Calculations on CsLiS2 [Imm2] with PBEsol yield an enthalpy of formation of -0.87 eV atom⁻¹. With DD-r²SCANH, we obtain for ordered Cd₀.₅Hg₀.₂₅Zn₀.₂₅Se [P-4m2, tetragonal] a computed Eg (direct) of 1.331 eV. Calculations on AlGeRu₂ [P4/mmm, tetragonal] with r²SCAN+rVV10 yield a V/N of 13.3 Å³/atom. With DD-r²SCANH, we obtain for F₆InNaSr [P312, trigonal] a computed band gap of 11.61 eV. Calculations on Y3ScC2Te2 [P3m1] with LDA (remark: doubtful: it includes the strain energy of another functional's geometry) yield an enthalpy of formation of -0.91 eV atom⁻¹. With HSE06, we obtain for AlGaMgS₂SeTe [P1, triclinic] (+1.6% biaxial strain in the (001) plane, other dimensions held) a computed band gap of 2.85 eV. Calculations on Ba₂CaMgN₈ [C2, monoclinic] with PET-OMat-S (machine-learned potential) yield an isotropic shear modulus μ (Hill approximation) of 17.35 GPa, a VRH Young's modulus of 45.72 GPa, a highest phonon frequency at q = 0 for the cell used in the calculation of 1565 1/cm, a Poisson's ratio from the Hill-averaged bulk and shear moduli of 0.318, a vL (polycrystal) of 4.153 km/s and a vt (polycrystal) of 2.146 km/s. Calculations on PtNi2Pb [I-4m2] with HSE06 yield a softest optical mode frequency at q = 0 (negative if unstable) of 126.2 1/cm. Calculations on Pt₃Ta [Pm-3m, cubic] with PBEsol yield a near-Fermi-level density of states (DOS, window half-width ≈ 0.2 eV) of 1.268 states/eV per atom and a ⟨vF⟩ of 2.487 10⁵ m/s. With SCAN, we obtain for Hf3InN [Pmmm] an enthalpy of formation of -0.92 eV atom⁻¹. Calculations on AuCd-type MoPt (-1.6% biaxial strain in the (010) plane) with SevenNet-l3i5 (machine-learned potential) yield a strain energy per atom of 10.59 meV per atom and a mean in-plane stress σ∥ (positive = tensile) of -6.798 GPa. With SCAN+rVV10, we obtain for Li2CuAsS4 [I-42m] a V/N of 18.9 Å³/atom. With PBEsol, we obtain for Cd2SSe [I-42d] a softest optical mode frequency at q = 0 (negative if unstable) of 45.20 1/cm. Calculations on Rb2Li2SnO4 [C2/m] with HSE06 yield a computed band gap of 4.30 eV. With AM05, we obtain for Ti2C [P-3m1] (remark: doubtful) a ⟨vF⟩ of 2.457 10⁵ m/s. With LDA, we obtain for AuCaGaPd [R3m, rhombohedral] a near-Fermi-level density of states (DOS, window half-width ≈ 0.2 eV) of 0.447 states/eV per atom and a ⟨vF⟩ of 7.464 10⁵ m/s. With r²SCAN, we obtain for ordered In₀.₈Ga₀.₂As [I-4, tetragonal] an enthalpy of formation of -0.40 eV atom⁻¹. With LDA, we obtain for OTi₃ [R-3c, rhombohedral] a near-Fermi-level density of states (DOS, window half-width ≈ 0.2 eV) of 0.562 states/eV per atom. With HSE12s, we obtain for SbInS3 [R3c] a computed band gap of 1.77 eV. With r²SCAN, we obtain for Mg3N2 [R-3c] a V/N of 11.9 Å³/atom. With HSE06, we obtain for AuGeSc [F-43m, cubic] (+1.6% uniaxial strain along [111]) a computed Eg (direct) of 1.132 eV. With HISS, we obtain for GaHfPt₂ [P6₃/mmc, hexagonal] (+0.75% biaxial strain in the (11-20) plane) a near-Fermi-level density of states (DOS, window half-width ≈ 0.2 eV) of 0.263 states/eV per atom, a strain energy per atom of 1.986 meV per atom and a mean in-plane stress σ∥ (positive = tensile) of 2.534 GPa. With r²SCAN, we obtain for BaCuZn₃ [I4mm, tetragonal] an enthalpy of formation of -0.12 eV atom⁻¹. With G0W0+BSE, we obtain for BaNb₂O₆ [C2/m, monoclinic] (-0.8% uniaxial strain along [001]) an electron–hole binding energy of the lowest direct excitonic state of 0.994 eV and a real part of the complex refractive index at 589 nm with excitonic effects of 2.051.